r2SCAN and r2SCAN+rVV10 predicts that Zn(NO3)2·2H2O (P21/c, #14) has an ε_∞ of 2.55, an ε_0 − ε_∞ of 3.21, a refraction index of 1.60, a Δn of 0.161, a below-bandgap Fresnel reflectance of 0.053 and an optical polarizability of 11.2 Å³ per formula unit.

r2SCAN meta-GGA gives CdZn3O4 (Pmn21, #31) an ε_∞ of 4.99, an ε_0 − ε_∞ of 5.04, a refraction index of 2.23, a Δn of 0.005, a below-bandgap Fresnel reflectance of 0.145 and an optical polarizability of 13.9 Å³ per formula unit.

r2SCAN and r2SCAN+rVV10 predicts that Pd(O2)F2 (P-1, #2) has an ε_∞ of 5.45, an ε_0 − ε_∞ of 3.16, a refraction index of 2.33, a Δn of 1.224, a below-bandgap Fresnel reflectance of 0.160 and an optical polarizability of 8.73 Å³ per formula unit.

r2SCAN+U and HSE06 gives LaMnF5 (C2/c, #15) an ε_∞ of 2.13, an ε_0 − ε_∞ of 7.00, a refraction index of 1.46, a Δn of 0.019, a below-bandgap Fresnel reflectance of 0.035 and an optical polarizability of 7.92 Å³ per formula unit.